## Nb2FeB2 in P4/mbm, neutral B interstitial, 30-atom cell, from the pure elements
GAM results
remark: doubtful: it includes the strain energy of another functional's geometry
defect formation enthalpy ΔH_f: 1.5 eV

## tetragonal CaSr4S5 in I4/mmm, No. 139, Vac_S (q = 0) defect (next to 4 Ca and 2 Sr), vs. pure elements, 30 atoms/cell
r2SCAN results
defect formation enthalpy ΔH_f: 5.3 eV

## Zr3S3Se2Te in P3m1
rVV10 results
remark: doubtful
density of electronic states g(E) within roughly 0.4 eV on either side of the Fermi level: 0.257 states/eV per atom

## δ-Al3Pd2, Ag_Pd defect, 8.33% Ag substitution
PBEsol results
density of electronic states g(E) within roughly 0.4 eV on either side of the Fermi level: 0.234 states/eV per atom

## tetragonal WTaGe2Si2 in P4/mmm, No. 123, Vac_Ge (q = 0) defect, vs. pure elements, 24 atoms/cell
r2SCAN results
defect formation enthalpy ΔH_f: 2.5 eV

## copper aluminate spinel, Vac_Cu (q = 0) defect, vs. pure elements, 28 atoms/cell
MACE-MPA-0 (machine-learned potential) results
defect formation enthalpy ΔH_f: 2.8 eV

## orthorhombic CoW3Mo2Ta6 in Immm, No. 71
r²SCAN+rVV10 results
volume per atom: 16 Å³ per atom

## cubic Sn6SiO8 in F-43m, No. 216, Ge_Sn defect, 4.17% Ge substitution
r2SCAN results
remark: doubtful: the cells may differ in a second way, such as a distortion that only some of them made, so their differences needn't come from the stated change
calculated maximum gap around the Fermi energy: 1.678 eV
calculated E_LUMO − E_HOMO: 1.678 eV

## cubic Co6Ta2B in Fm-3m, No. 225
MACE-MPA-0 (machine-learned potential) results
bulk modulus B: 243 GPa

## orthorhombic Zn5Co2La in Immm, No. 71, (010) slab, 3.6-Å-thick slab
BEEF-vdW results
remark: doubtful
density of electronic states g(E) within roughly 0.2 eV on either side of the Fermi level: 0.700 states/eV per atom

## rhombohedral AlInSb2 in R3m, No. 160, In_Al (q = 0) defect (site 1 of 2), periodic cell with 32 atoms
r2SCAN results
mean radial shift ⟨Δr⟩ of the defect's first neighbours (negative if inward): 0.107 Å
largest displacement of a host atom: 0.122 Å

## triclinic NbTaRu2C3 in P-1, No. 2
PBEsol results
calculated bandgap energy: 0.0 eV

## cubic In2La6N in Fm-3m, No. 225, (111) slab, 11.6-Å-thick slab
LDA results
density of electronic states g(E) within roughly 0.2 eV on either side of the Fermi level: 1.183 states/eV per atom

## Ni4Al in I4/m
r2SCAN results
density of electronic states g(E) within roughly 0.2 eV on either side of the Fermi level: 1.358 states/eV per atom

## Ti2Co in I4/mmm
BEEF-vdW results
density of electronic states g(E) within roughly 0.2 eV on either side of the Fermi level: 0.849 states/eV per atom
avg. Fermi velocity v_F: 2.918 10⁵ m/s
spin polarisation near the Fermi level: 6.67 %
highest spin moment of any atom: 0.456 μB

## Ba9Ge4O in C2/m, neutral Ge interstitial, 28-atom cell, from the pure elements
SevenNet-0 (machine-learned potential) results
defect formation enthalpy ΔH_f: -0.6 eV

## monoclinic MgK2GeS4 in C2, No. 5, (100) slab, 3.5-Å-thick slab
rMS-RPBEl results
VBM depth below vacuum: 5.5 eV

## UAuSn in P63/mmc, (11-20) surface, 5.0 Å film
PBEsol+SOC results
remark: doubtful: the cells may be in different spin or electronic states, so their differences needn't come from the stated change
net magnetization: 1.0 μB per atom

## Ti2PtSi2 in P4/mbm, (100) surface, 12.4 Å film
WC results
density of electronic states g(E) within roughly 0.2 eV on either side of the Fermi level: 0.762 states/eV per atom

## trigonal TlCsTe in P3m1, No. 156, (11-20) slab, 14.9-Å-thick slab
HSE06 results
EA: 1.7 eV

## monoclinic Ga8Te3Se3S2 in Cm, No. 8, Vac_Ga (q = 0) defect (site 5 of 8), periodic cell with 32 atoms
LDA results
remark: doubtful
net μ_spin per cell: 0.000 μB
highest spin moment of any atom: 0.000 μB

## Ta6WMo in I4/mmm
HSE06 results
density of electronic states g(E) within roughly 0.2 eV on either side of the Fermi level: 0.908 states/eV per atom

## alpha-tin selenide, Cl_Se defect, 25% Cl substitution
LDA (VWN) results
calculated E_LUMO − E_HOMO: 0.000 eV

## monoclinic MnAgBr3 in C2/m, No. 12, Hg_Ag defect, 25% Hg substitution
TPSSh results
calculated maximum gap around the Fermi energy: 1.038 eV
net μ_spin per cell: 19 μB
highest spin moment of any atom: 4.519 μB

## orthorhombic Cu4YLaSi4 in Cmmm, No. 65
r2SCAN results
heat of formation: -0.6 eV/atom

## orthorhombic ZnMgTe2 in Pna2_1, No. 33, (010) slab, 4.4-Å-thick slab
HISS results
remark: doubtful: it includes the strain energy of another functional's geometry
surface energy: 0.3 J m-2

## CaLaAuCu in F-43m, neutral Au vacancy, 32-atom cell
HSE06 results
density of electronic states g(E) within roughly 0.4 eV on either side of the Fermi level: 0.581 states/eV per atom

## monoclinic Al5Ru6Ta in C2/m, No. 12, Ni_Ru defect (next to 7 Al, 6 Ru and 1 Ta), substituted fraction x = 1/18
SevenNet-0 (machine-learned potential) results
energy of substitution: -0.1 eV

## tetragonal ZnRh4Hf5 in P4/mmm, No. 123
HSE06 results
density of electronic states g(E) within roughly 0.2 eV on either side of the Fermi level: 0.540 states/eV per atom

## MgGa2Te4 in I-42m
PBEsol results
bulk modulus B: 31 GPa

## orthorhombic MoWGe4 in Cmmm, No. 65
PET-OMAD-S (machine-learned potential) results
volume per atom: 15 Å³ per atom

## orthorhombic TiCaN2 in Pmmn, No. 59, (100) slab, 3.6-Å-thick slab
r²SCAN+rVV10 results
VBM depth below vacuum: 3.6 eV